Formula	Space group	Case	Method	Remark	Result
CISb	Pmmn	-	rev-vdW-DF2	-	mean electron mass 0.63 electron masses
Nb₂BiS₆	C2/m, #12	(001) biaxial strain, ε = -1.5%	PET-MAD-S 1.6 (machine-learned potential)	-	energy relative to the unstrained cell 5.339 meV/atom; mean in-plane stress, positive in tension -2.449 GPa
CrHg3	I4/mmm	-	PET-OMat-S (machine-learned potential)	not the ground state	highest zone-centre vibration of the computed cell 106.9 cm⁻¹
Lu₂Se₃	R3̄m, #166	-	DFT (PBEsol)	-	computed band gap 1.56 eV
Ce₅P₄S	Immm, #71	-	HSE06 hybrid DFT	doubtful	energy of formation -2.32 eV per atom
VIrCoGe	P4mm	-	DFT (PBEsol)	-	lowest optical phonon at the zone centre (negative if imaginary) 79.05 cm⁻¹
MnFe₂Pt₂Ni₅	P4/mmm, #123	-	DFT (PBEsol)	-	net moment 1.17 μB per atom
BaYCuTe₂Se	Cmc2₁, #36	-	DFT (PBEsol)	-	mean electron mass 0.61 electron masses
CaHgPH	P6₃mc, #186	-	r2SCAN meta-GGA	-	volume 18.9 Å³ per atom
CoAl₅	P4/mmm, #123	constrained to the AgAl₅ lattice	r2SCAN meta-GGA	-	bulk modulus 64 GPa
V₂PdNi₃	P4/mmm, #123	-	HSE06 hybrid DFT	-	volume 11.9 Å³ per atom
In₃Ga₂AlP₆	Pm, #6	under 1.5 GPa	HSE06@PBE	-	computed band gap 2.01 eV